Simulation summary

According to r2SCAN, the (10-12)[1-210] symmetric tilt grain boundary in hcp Ru (pulled along its normal at 0 K with the lateral lattice held, 32-site bicrystal 2.7 Å across at its narrowest with boundaries 13 Å apart, 450 eV cutoff, strain counted from the clean bicrystal's length) has a distance between the Ru-Ru neighbours that the load stretches most (at 0% strain) of 2.94 Å and a r_void (largest void, to the closest nucleus) at 0% applied strain of 1.9 Å.